First-principles data

A mercury dopant on a gallium site (HgGa) in zinc-blende GaP in F-43m (charge 0, spin 1/2, about Cs symmetry, nucleus: P with 4 Ga at 2.35 to 2.37 Å, 3.76 Å from the atom with the most spin) was studied in DD-PBE0 on HSE06 geometries (remark: probably depends on the cell's size; sensitive to the k-mesh; the isotropic part lacks core polarization), where its ³¹P Fermi contact hyperfine constant equals 8.55 MHz and its dipolar ³¹P hyperfine coupling T (A∥ = A_iso + 2T) equals 11.4 MHz. A platinum dopant on an indium site (PtIn) in ZB InP (charge +1, spin 1, about Cs symmetry, nucleus: P with 1 Pt at 2.36 Å and 3 In at 2.60 to 2.61 Å, 2.36 Å from the atom with the most spin) was studied in DFT-HSE06 (remark: the ground state is unsure; the isotropic part lacks core polarization), where its ³¹P Fermi contact hyperfine constant equals 144 MHz and its dipolar ³¹P hyperfine coupling T (A∥ = A_iso + 2T) equals 34.2 MHz.